Calculated properties

Si [P63/mmc], cleavage on the (0001) plane, hexagonal-diamond structure, cut between atomic planes 2.37 Å apart; DFT-r2SCAN (remark: not checked against measurements); rigid work of separation (both faces together, unrelaxed): 3.27 J/m²; peak traction (in rigid separation): 22.9 GPa; opening at the peak traction: 0.6 Å; rigid work of separation per broken bond: 2.59 eV